Relaxed structures from a DFT study of HCOOH adsorbed on bare Ni(111)

They can include metastable forms and reference structures, such as a clean host or a free molecule. Learned potentials proposed many of the starting structures, and made any amorphous part.

A slab (CH2Ni64O2, net moment 50.1 μB), relaxed in r2SCAN+rVV10 with the first 32 atoms held:
69
Lattice="9.8011 0 0 -4.9006 8.488 0 0 0 23" pbc="T T F"
Ni 0 1.415 5
Ni 2.45 1.415 5
Ni 4.901 1.415 5
Ni 7.351 1.415 5
Ni -1.225 3.537 5
Ni 1.225 3.537 5
Ni 3.675 3.537 5
Ni 6.126 3.537 5
Ni -2.45 5.659 5
Ni 0 5.659 5
Ni 2.45 5.659 5
Ni 4.901 5.659 5
Ni -3.675 7.781 5
Ni -1.225 7.781 5
Ni 1.225 7.781 5
Ni 3.675 7.781 5
Ni 1.225 0.707 7.001
Ni 3.675 0.707 7.001
Ni 6.126 0.707 7.001
Ni 8.576 0.707 7.001
Ni 0 2.829 7.001
Ni 2.45 2.829 7.001
Ni 4.901 2.829 7.001
Ni 7.351 2.829 7.001
Ni -1.225 4.951 7.001
Ni 1.225 4.951 7.001
Ni 3.675 4.951 7.001
Ni 6.126 4.951 7.001
Ni -2.45 7.073 7.001
Ni 0 7.073 7.001
Ni 2.45 7.073 7.001
Ni 4.901 7.073 7.001
Ni -1.212 2.115 8.991
Ni 1.24 2.116 8.98
Ni 3.686 2.116 8.987
Ni 6.139 2.114 8.989
Ni -2.436 4.237 8.991
Ni 0.016 4.237 8.986
Ni 2.463 4.25 9.016
Ni 4.911 4.238 8.991
Ni -3.664 6.359 8.99
Ni -1.21 6.359 8.982
Ni 1.249 6.35 9.015
Ni 3.677 6.351 9.016
Ni -4.888 8.479 8.99
Ni -2.436 8.481 8.989
Ni 0.013 8.478 8.987
Ni 2.464 8.477 8.991
Ni 0.022 1.405 10.976
Ni 2.471 1.403 10.972
Ni 4.921 1.402 10.976
Ni 7.372 1.408 10.976
Ni -1.204 3.525 10.979
Ni 1.233 3.509 10.955
Ni 3.706 3.507 10.966
Ni 6.151 3.522 10.976
Ni -2.427 5.647 10.976
Ni 0.001 5.643 10.956
Ni 4.945 5.643 10.966
Ni -3.652 7.771 10.975
Ni -1.205 7.769 10.972
Ni 1.236 7.785 10.966
Ni 3.705 7.791 10.965
Ni 2.465 5.643 11.132
H 0.634 4.573 12.942
O 2.69 5.764 13.122
O 0.86 4.699 13.916
C 1.982 5.349 14.032
H 2.267 5.508 15.076

A slab (CH2Ni64O2, net moment 50.2 μB), relaxed in r2SCAN+rVV10 with the first 32 atoms held:
69
Lattice="9.8011 0 0 -4.9006 8.488 0 0 0 23" pbc="T T F"
Ni 0 1.415 5
Ni 2.45 1.415 5
Ni 4.901 1.415 5
Ni 7.351 1.415 5
Ni -1.225 3.537 5
Ni 1.225 3.537 5
Ni 3.675 3.537 5
Ni 6.126 3.537 5
Ni -2.45 5.659 5
Ni 0 5.659 5
Ni 2.45 5.659 5
Ni 4.901 5.659 5
Ni -3.675 7.781 5
Ni -1.225 7.781 5
Ni 1.225 7.781 5
Ni 3.675 7.781 5
Ni 1.225 0.707 7.001
Ni 3.675 0.707 7.001
Ni 6.126 0.707 7.001
Ni 8.576 0.707 7.001
Ni 0 2.829 7.001
Ni 2.45 2.829 7.001
Ni 4.901 2.829 7.001
Ni 7.351 2.829 7.001
Ni -1.225 4.951 7.001
Ni 1.225 4.951 7.001
Ni 3.675 4.951 7.001
Ni 6.126 4.951 7.001
Ni -2.45 7.073 7.001
Ni 0 7.073 7.001
Ni 2.45 7.073 7.001
Ni 4.901 7.073 7.001
Ni 7.364 0.004 9.016
Ni 1.236 2.116 8.987
Ni 3.69 2.115 8.988
Ni 6.148 2.109 9.014
Ni 8.579 2.108 9.014
Ni -2.437 4.235 8.985
Ni 0.014 4.235 8.982
Ni 2.463 4.236 8.989
Ni 4.913 4.235 8.985
Ni -3.663 6.358 8.991
Ni -1.213 6.358 8.991
Ni 1.24 6.359 8.988
Ni 3.686 6.359 8.988
Ni -4.89 8.482 8.99
Ni -2.438 8.481 8.991
Ni 0.015 8.481 8.99
Ni 0.039 1.402 10.965
Ni 2.47 1.403 10.977
Ni 4.901 1.401 10.966
Ni -1.196 3.545 10.953
Ni 1.245 3.525 10.974
Ni 3.695 3.526 10.974
Ni 6.138 3.544 10.959
Ni -2.43 5.648 10.977
Ni 0.019 5.645 10.977
Ni 2.47 5.644 10.975
Ni 4.921 5.645 10.977
Ni -3.652 7.767 10.977
Ni -1.209 7.766 10.977
Ni 1.232 7.751 10.965
Ni 3.708 7.751 10.966
Ni 7.371 1.405 11.111
O 7.354 1.306 13.164
H 7.845 3.231 13.659
C 7.592 2.206 13.949
O 7.567 2.037 15.259
H 7.337 1.111 15.436

A slab (CH2Ni64O2, net moment 39.5 μB), relaxed in rev-vdW-DF2 with the first 32 atoms held:
69
Lattice="9.8913 0 0 -4.9457 8.5661 0 0 0 23.2116" pbc="T T F"
Ni 0 1.428 5.046
Ni 2.472 1.428 5.046
Ni 4.946 1.428 5.046
Ni 7.419 1.428 5.046
Ni -1.236 3.57 5.046
Ni 1.236 3.57 5.046
Ni 3.709 3.57 5.046
Ni 6.182 3.57 5.046
Ni -2.473 5.711 5.046
Ni 0 5.711 5.046
Ni 2.473 5.711 5.046
Ni 4.946 5.711 5.046
Ni -3.709 7.853 5.046
Ni -1.236 7.853 5.046
Ni 1.236 7.853 5.046
Ni 3.709 7.853 5.046
Ni 1.236 0.714 7.065
Ni 3.709 0.714 7.065
Ni 6.182 0.714 7.065
Ni 8.655 0.714 7.065
Ni 0 2.855 7.065
Ni 2.472 2.855 7.065
Ni 4.946 2.855 7.065
Ni 7.419 2.855 7.065
Ni -1.236 4.997 7.065
Ni 1.236 4.997 7.065
Ni 3.709 4.997 7.065
Ni 6.182 4.997 7.065
Ni -2.473 7.138 7.065
Ni 0 7.138 7.065
Ni 2.473 7.138 7.065
Ni 4.946 7.138 7.065
Ni -1.232 2.139 9.078
Ni 1.243 2.139 9.07
Ni 3.711 2.141 9.073
Ni 6.185 2.139 9.077
Ni -2.469 4.281 9.078
Ni 0.004 4.281 9.069
Ni 2.478 4.297 9.104
Ni 4.949 4.281 9.074
Ni -3.708 6.423 9.074
Ni -1.232 6.425 9.069
Ni 1.255 6.415 9.104
Ni 3.701 6.415 9.106
Ni -4.942 8.562 9.075
Ni -2.469 8.564 9.075
Ni 0.004 8.561 9.073
Ni 2.477 8.563 9.074
Ni 0.005 1.427 11.076
Ni 2.475 1.426 11.072
Ni 4.947 1.426 11.073
Ni 7.422 1.432 11.074
Ni -1.234 3.567 11.079
Ni 1.225 3.554 11.055
Ni 3.723 3.551 11.063
Ni 6.19 3.565 11.075
Ni -2.468 5.71 11.074
Ni -0.018 5.704 11.053
Ni 4.971 5.704 11.062
Ni -3.704 7.852 11.073
Ni -1.235 7.85 11.073
Ni 1.229 7.869 11.062
Ni 3.719 7.871 11.06
Ni 2.466 5.705 11.242
H 0.566 4.637 13.043
O 2.653 5.825 13.228
O 0.79 4.781 14.027
C 1.924 5.426 14.142
H 2.204 5.604 15.192

A slab (CH2Ni64O2, net moment 39.6 μB), relaxed in vdW-DF2 with the first 32 atoms held:
69
Lattice="10.2343 0 0 -5.1172 8.8632 0 0 0 24.0166" pbc="T T F"
Ni 0 1.478 5.221
Ni 2.558 1.478 5.221
Ni 5.118 1.478 5.221
Ni 7.676 1.478 5.221
Ni -1.279 3.693 5.221
Ni 1.279 3.693 5.221
Ni 3.837 3.693 5.221
Ni 6.397 3.693 5.221
Ni -2.558 5.909 5.221
Ni 0 5.909 5.221
Ni 2.558 5.909 5.221
Ni 5.118 5.909 5.221
Ni -3.837 8.125 5.221
Ni -1.279 8.125 5.221
Ni 1.279 8.125 5.221
Ni 3.837 8.125 5.221
Ni 1.279 0.738 7.31
Ni 3.837 0.738 7.31
Ni 6.397 0.738 7.31
Ni 8.955 0.738 7.31
Ni 0 2.954 7.31
Ni 2.558 2.954 7.31
Ni 5.118 2.954 7.31
Ni 7.676 2.954 7.31
Ni -1.279 5.17 7.31
Ni 1.279 5.17 7.31
Ni 3.837 5.17 7.31
Ni 6.397 5.17 7.31
Ni -2.558 7.386 7.31
Ni 0 7.386 7.31
Ni 2.558 7.386 7.31
Ni 5.118 7.386 7.31
Ni 2.559 0 9.389
Ni -1.279 2.215 9.391
Ni 1.282 2.215 9.382
Ni 3.835 2.217 9.385
Ni 6.396 2.215 9.39
Ni -2.558 4.431 9.391
Ni 0.001 4.432 9.383
Ni 2.56 4.449 9.423
Ni 5.115 4.432 9.387
Ni -1.278 6.649 9.382
Ni 1.295 6.639 9.425
Ni 3.824 6.639 9.425
Ni 6.395 6.648 9.387
Ni 0 8.859 9.386
Ni 2.558 8.861 9.387
Ni 5.118 8.861 9.387
Ni 1.259 3.677 11.437
Ni 3.848 3.674 11.445
Ni -0.027 5.904 11.439
Ni 5.142 5.906 11.443
Ni 1.265 8.146 11.446
Ni 3.844 8.15 11.442
Ni -0.001 1.48 11.46
Ni 2.555 1.478 11.456
Ni 5.113 1.478 11.458
Ni 7.673 1.484 11.459
Ni -1.284 3.693 11.462
Ni 6.399 3.691 11.459
Ni -2.559 5.911 11.459
Ni -3.838 8.127 11.457
Ni -1.283 8.125 11.457
Ni 2.548 5.906 11.644
H 0.658 4.783 13.642
O 2.745 6.007 13.754
O 0.907 4.923 14.6
C 2.054 5.594 14.687
H 2.345 5.755 15.728
